DFT results

Within an eight-band fit to HSE06 with spin-orbit coupling, GaSb-I is found to have an effective Kane energy in the fit to HSE06's bands of 20.80 eV, a mass of the lowest empty band at Γ in the fit to HSE06's bands of 0.036 m₀ and a heavy holes' mass along [100] in the fit to HSE06's bands of 0.24 m₀.